According to PET-OMat-S (machine-learned potential), Sc3Co2Ga in P4/mmm (-2.4% uniaxial strain along [001]) has an average volume per atom of 16 Å³ per atom.